First-principles data

At the TASK level, an O vacancy with 2 N in place of 2 O beside it near the interface of amorphous HfO2 on amorphous In2O3 (1.0 Å from interface 1 on the amorphous HfO2 side) (remark: one site in one model; a metastable level in HSE06; involves a charge at which two N have bonded as N2 or its anion; the defect moves or rebonds away from this site; includes a wider rearrangement of the stack; the same calculation in HSE06 missed its lab check) shows an E(+3/+2) − E_V, with E_V of amorphous In2O3 of 1.43 eV.